DFT results

With mBEEF, we obtain for the (001) surface of VO in P4/nmm (4.5 Å film) (remark: doubtful) a surface energy σ of -0.06 J m-2.

With hybrid DFT (HSE06), we obtain for the (11-20) rhombohedral SnMgF6 surface in #148 (d_slab = 8.0 Å) a calculated direct band gap of 7.152 eV.

Calculations on a neutral H interstitial in HfNbTi3C5 in R3m (40-atom cell) with DFT (r2SCAN) yield an electronic density of states near the Fermi level (within about 0.4 eV) of 0.216 states/eV per atom.

Calculations on the (100) surface of MoSn5 in I4/mcm (3.6 Å film) with HSEsol (remark: doubtful: it includes the strain energy of another functional's geometry) yield a surface energy σ of 1.02 J m-2.

With DFT (r2SCAN), we obtain for the (110) orthorhombic Si2CGe surface in #42 (d_slab = 13.0 Å) an electron affinity χ of 4.49 eV.

Calculations on iodine incorporated on the sulfur sublattice (site 2 of 2) in orthorhombic Sc2S3 in #70 (1 of 24 replaced) with DFT (r2SCAN) yield a lattice parameter a of 7.474 Å, a b of 10.40 Å, a unit cell dimension c of 22.23 Å, an average distance from the impurity site to the 4 nearest atoms of 2.940 Å and a relative change in mean atomic volume of 1.150 %.

Calculations on the (001) surface of Pd2Au2AgCu2 in C2/m (11.8 Å film) with r2SCAN+SOC yield a vacuum work function of 4.77 eV.

With DFT (r2SCAN), we obtain for Ga substituting for Zn (next to 1 Ni and 2 Zn) in La2NiZn3 in Pmm2 (1 in 12) an electronic density of states near the Fermi level (within about 0.4 eV) of 0.811 states/eV per atom.